Simulation summary

monoclinic Cs2Na2SnSi11As10P2 (space group Pm, No. 6) | r²SCAN | volume per atom: 27.8 Å³/atom
hexagonal Sc2NbGaC2 (space group P6_3/mmc, No. 194) | r²SCAN | modulus of rigidity (G): 97 GPa | Young modulus: 237 GPa
orthorhombic Hf2TiO3N2 (space group Cmc2_1, No. 36) | r²SCAN | ΔE_f: -2.83 eV per atom
WO3 (space group P-3c1), (10-10) surface, on: cation | r²SCAN | cation-site H2O adsorption energy: -1.11 eV | cation-site adsorption energy of H2O relative to that of NH3: 0.44 eV
cubic Mg6Cu16Si7 (space group Fm-3m, No. 225) | r²SCAN | modulus of rigidity (G): 66 GPa | Young modulus: 167 GPa
trigonal K4PtIn2 (space group P-3m1, No. 164) | r²SCAN+rVV10 | volume per atom: 48.6 Å³/atom
monoclinic Rh2Ir2Si3As (space group P2_1/c, No. 14) | r²SCAN, from the elastic constants | longitudinal elastic wave velocity of the polycrystalline aggregate: 5.57 km s⁻¹ | polycrystalline shear wave velocity v_s: 2.98 km s⁻¹ | Debye temperature (T_D) derived from the elastic tensor: 403 K
Na7Li (space group P4/nmm) | r²SCAN | volume per atom: 35.5 Å³/atom
monoclinic AgPd7S8 (space group P2/m, No. 10) | r²SCAN | mass density: 6.53 g/cm³ | energy relative to competing phases: 23 meV per atom | cohesive energy (E_coh): 3.85 eV per atom | total DOS at the Fermi energy: 0.25 per eV per atom
rhombohedral Lu2Y2ScGe3 (space group R-3m, No. 166) | r²SCAN | mass density: 7.07 g/cm³ | energy relative to competing phases: 21 meV per atom | cohesive energy (E_coh): 4.96 eV per atom | total DOS at the Fermi energy: 0.48 per eV per atom
orthorhombic Y3NbO7 (space group Imma, No. 74) | r²SCAN | bulk modulus: 154 GPa
monoclinic Ir2GeSi (space group P2_1/c, No. 14) | r²SCAN | bulk modulus: 210 GPa
triclinic PbBi5O7(NO3)4F(001) surface (space group P1, No. 1) | band alignment in G0W0 (on r²SCAN's bands) (remark: from the mean of two unlike faces) | G₀W₀ ionisation potential (IP): 9.17 eV | EA (G0W0): 6.44 eV
hexagonal FeB2 (space group P6_3/mmc, No. 194) | r²SCAN | bulk modulus: 263 GPa
monoclinic CsCo24Ge26 (space group Pm, No. 6) | r²SCAN (remark: the magnetic order is undecided) | magnetic moment per atom: 0.06 Bohr magnetons per atom
Zr5Nb3N8 (space group Im-3m), neutral N vacancy, N-rich | r²SCAN | energy of formation: 0.57 eV
monoclinic Nb3GaSi5(111) surface (space group C2, No. 5) | r²SCAN | surface energy: 2.08 J/m²
trigonal CdZnHf4N3 (space group P3m1, No. 156) | r²SCAN | ΔE_f: -1.28 eV per atom
orthorhombic KSr4SiS4 (space group Pban, No. 50) | r²SCAN | mass density: 3.22 g/cm³ | energy relative to competing phases: 44 meV per atom | cohesive energy (E_coh): 4.40 eV per atom
cubic W7Mo (space group Im-3m, No. 229) | r²SCAN | modulus of rigidity (G): 154 GPa | Young modulus: 397 GPa
monoclinic YHf2Ta6N10 (space group Pm, No. 6) | GGA-PBEsol | ΔE_f: -1.42 eV per atom
monoclinic CsAgZrS3 (space group P2_1/m, No. 11) | r²SCAN+rVV10 | volume per atom: 25.6 Å³/atom
rhombohedral La12Sn3TcO24 (space group R-3, No. 148) | HSE | theoretical band gap E_g: 2.41 eV
trigonal Ti2Ni7 (space group P-31m, No. 162) | r²SCAN | maximum local magnetic moment: 1.10 Bohr magnetons | magnetization: 0.06 T | spin polarization ratio at the Fermi energy (absolute value): 57 % | energy change from FM to the most stable non-FM ordering: 6 meV per magnetic atom
calcite (CaCO3) | r²SCAN | mass density: 2.71 g/cm³ | energy relative to competing phases: -223 meV per atom | cohesive energy (E_coh): 6.08 eV per atom; vs measured: density 2.7 g/cm³ (298 K), cohesive energy 2850 kJ/mol (standard enthalpy of atomisation)
rhombohedral LaYI2Cl4(0001) surface (space group R32, No. 155) | r²SCAN | ionisation energy: 7.30 eV
orthorhombic MgTiO3 (space group Ibca, No. 73) | HSE | theoretical lowest direct bandgap: 4.29 eV; vs measured: MgTiO3 (geikielite, R-3): band gap 3.7 eV
trigonal MgH2 (space group P-3m1, No. 164) | r²SCAN+rVV10 | ΔE_f: -0.20 eV per atom; vs measured: MgH2 (rutile type, P42/mnm): formation enthalpy -74.5 kJ/mol (298 K)
Ir2Zn (space group P-3m1) | r²SCAN+rVV10 | modulus of rigidity (G): 117 GPa | Young modulus: 307 GPa
trigonal V3AuC2 (space group P-3m1, No. 164), spin-restricted | r²SCAN | mass density: 9.18 g/cm³ | cohesive energy (E_coh): 5.95 eV per atom | total DOS at the Fermi energy: 0.475 per eV per atom
rhombohedral Ti2MoTe2S4 (space group R-3m, No. 166) | r²SCAN+rVV10 | bulk modulus: 41 GPa
orthorhombic BaY3Pt4 (space group Pmn2_1, No. 31) | r²SCAN | ΔE_f: -1.21 eV per atom